{"formula": "Ag2SbS3", "sg": "Imm2, orthorhombic", "xc": "HSEsol", "remark": "doubtful: it relaxed to a cell whose proportions differ from the given one's by over 8%", "K_0 [GPa]": 50}
{"formula": "LaMgAg", "sg": "I4/mmm, tetragonal", "xc": "PBEsol", "elastic constant C33 [GPa]": 54.09, "elastic constant C44 [GPa]": 8.50, "direction-averaged Drude plasma frequency [eV]": 3.506, "free-carrier plasma energy in the ab plane [eV]": 3.645, "bare c-axis plasma frequency ω_p,c [eV]": 3.211, "(ρλ)_avg over directions [10⁻¹⁶ Ω m²]": 16.38}
{"formula": "CuS", "sg": "F-43m", "xc": "HSE06", "average DOS within approximately ±0.2 eV of the Fermi level [states/eV per atom]": 0.679, "mean Fermi speed [10⁵ m/s]": 5.971}
{"formula": "TaPtCu", "sg": "P-6m2", "xc": "r2SCAN", "average DOS within approximately ±0.2 eV of the Fermi level [states/eV per atom]": 0.552, "mean Fermi speed [10⁵ m/s]": 5.707, "direction-averaged Drude plasma frequency [eV]": 6.099, "free-carrier plasma energy in the ab plane [eV]": 5.429, "bare c-axis plasma frequency ω_p,c [eV]": 7.255, "(ρλ)_avg over directions [10⁻¹⁶ Ω m²]": 8.697}
{"formula": "double perovskite Sr2AlTaO6", "sg": "Fm-3m", "case": "at 2.5 GPa", "xc": "DD-PBE0", "theoretical smallest direct gap [eV]": 5.773}
{"formula": "Mg4HgS5", "sg": "R3m, rhombohedral", "xc": "PET-MAD-S 1.6 (machine-learned potential)", "wavenumber of the lowest-lying optical phonon at the Brillouin zone centre (negative if imaginary) [1/cm]": 29.49, "directionally averaged lattice thermal conductivity κ_L at 300 K [W m-1 K-1]": 6.426, "κ_lat ⊥ c at 300 K [W m-1 K-1]": 9.015, "κ_L,c(300 K) [W m-1 K-1]": 1.247, "average lattice thermal conductivity of the isotopically pure crystal at 300 K [W m-1 K-1]": 6.677}
{"formula": "MgVI4", "sg": "R-3m", "case": "+1.2% uniaxial strain along [11-20]", "xc": "PBEsol+DMFT", "largest lasting magnetic moment of any d shell in the paramagnetic regime [μ_B]": 3.024, "maximum instantaneous local moment of a d shell [μ_B]": 3.114}
{"formula": "BaSrSn", "sg": "P4/nmm, tetragonal", "xc": "MS0", "theoretical smallest direct gap [eV]": 0.299}
{"formula": "AcAg2BS4", "sg": "I222, orthorhombic", "case": "-2.4% uniaxial strain along [100]", "xc": "HSE06", "average volume per atom [Å^3/atom]": 20.0}
{"formula": "Mg2HgZn5Te8", "sg": "P3m1, trigonal", "xc": "SG4", "theoretical band-gap energy [eV]": 0.67}
{"formula": "CdY3C", "sg": "Pm-3m, cubic", "xc": "MACE-MPA-0 (machine-learned potential)", "remark": "without LO-TO splitting", "ω_max(Γ) [1/cm]": 278}
{"formula": "φ-AgIn2", "sg": "I4/mcm", "xc": "PBEsol", "remark": "without LO-TO splitting", "ω_max(Γ) [1/cm]": 172}
{"formula": "PtIn2", "sg": "Fm-3m, cubic", "case": "+1.2% biaxial strain in the (111) plane", "xc": "r2SCAN-L", "average DOS within approximately ±0.2 eV of the Fermi level [states/eV per atom]": 0.392, "mean Fermi speed [10⁵ m/s]": 11.05, "ΔE vs. the undeformed cell [meV/atom]": 1.835, "direction-averaged in-plane stress σ_ip (positive for tension) [GPa]": 1.275}
{"formula": "InGa3P3Sb", "sg": "P3m1, trigonal", "case": "-0.8% biaxial strain in the (11-20) plane", "xc": "r2SCAN+D3(BJ)-ATM+SOC", "average volume per atom [Å^3/atom]": 23.1}
{"formula": "TaTiMo4", "sg": "P-3m1, trigonal", "xc": "r2SCAN", "density ρ [g/cm^3]": 10.61, "mean NN distance [Å]": 2.717, "cell parameter a [Å]": 4.439, "c-axis length [Å]": 5.617, "mean bond length between the Ti site and its 8 nearest neighbours [Å]": 2.756}
{"formula": "MAX-phase Zr2InN", "xc": "PBEsol", "average volume per atom [Å^3/atom]": 17.0}
{"formula": "Sc2Te3", "sg": "Immm, orthorhombic", "xc": "r2SCAN", "remark": "without LO-TO splitting", "ω_max(Γ) [1/cm]": 240}
{"formula": "InAl3B2P6", "sg": "P3m1", "xc": "PET-OMat-S (machine-learned potential)", "remark": "without LO-TO splitting", "ω_max(Γ) [1/cm]": 701}
{"formula": "HfTaPt4", "sg": "Pmmm", "xc": "PBEsol", "K_0 [GPa]": 246}
{"formula": "Hf4N", "sg": "Pm-3m, cubic", "case": "-0.75% uniaxial strain along [001]", "xc": "HSE03", "theoretical band-gap energy [eV]": 0.00}
{"formula": "SbInS3", "sg": "P21/m, monoclinic", "xc": "PBEsol", "conduction-band effective mass [m0]": 0.27}
{"formula": "B3N2As", "sg": "I-4m2, tetragonal", "xc": "PET-OMat-S+D3(BJ) (machine-learned potential)", "average volume per atom [Å^3/atom]": 8.1}
{"formula": "CsLuGaF7", "sg": "Amm2, orthorhombic", "xc": "PBEsol", "wavenumber of the lowest-lying optical phonon at the Brillouin zone centre (negative if imaginary) [1/cm]": -27.50, "mean electronic dielectric constant ε_∞": 2.514, "polarization-averaged long-wavelength refractive index": 1.585}
{"formula": "Cd2SnSiP4", "sg": "I-4, tetragonal", "xc": "r2SCAN", "average volume per atom [Å^3/atom]": 23.3}